TiPtSi2 (Pmc21), (010) surface, 4.7 Å film; DFT-PBE; vacuum work function 4.74 eV
Mo1 Se4 Ti1, freestanding sheet; DFT-HSE06 (remark: doubtful: this k-mesh is coarse for a metal); vacuum work function 5.78 eV
Au1 Ni1 Pd1 Sn1 (P3m1), (11-20) slab, 6.0 Å thick film; DFT-PBEsol (remark: doubtful: the cells may differ in a second way, such as a distortion that only some of them made, so their differences needn't come from the stated change); vacuum work function 4.65 eV
marcasite-type CrSb2, (001) slab, 4.7 Å thick film; DFT-PBEsol (remark: not the ground state); vacuum work function 4.11 eV
Pt2 Y1 Zr1 (Amm2), (010) slab, 5.3 Å thick film; DFT-PBEsol; vacuum work function 3.82 eV
Cu2 Hf1 P2 (P-3m1), (0001) slab, 18.2 Å thick film; DFT-PBEsol; vacuum work function 4.54 eV
ordered WGe0.5Si1.5 (Amm2), (010) slab, 6.9 Å thick film; rSCAN; vacuum work function 4.43 eV
Nb1 O4 V1 (Imm2), (100) slab, 6.0 Å thick film; DFT-PBE; vacuum work function 4.27 eV
C2 Cr1 Mo3 N2 (P-3m1), (11-20) slab, 7.1 Å thick film; DFT (LDA) (remark: doubtful); vacuum work function 4.54 eV
Ge3Si3P4As2, S substituting for As (next to 2 Ge and 1 Si) in a sheet, 1 in 6; DFT-PBE (remark: doubtful); vacuum work function 3.97 eV
PtTe (P63/mmc), (10-10) surface, 11.0 Å film; DFT-PBEsol; vacuum work function 4.65 eV
Ag1 Cu1 Zr4 (C2/m), (100) slab, 11.4 Å thick film; DFT (LDA); vacuum work function 4.20 eV
Hf1 N6 Ti3 Zr2 (C2/m), (100) slab, 4.7 Å thick film; optB88-vdW; vacuum work function 3.15 eV
Ni1 Pd1 Si2 (P21/m), (001) slab, 17.8 Å thick film; DFT-r2SCAN; vacuum work function 4.69 eV
C2 Mo1 Ta1 (P-6m2), (11-20) slab, 7.3 Å thick film; DFT (LDA); vacuum work function 4.45 eV
Ir2 Mg1 Si1 (Fm-3m), (110) slab, 8.4 Å thick film; optB88-vdW; vacuum work function 4.78 eV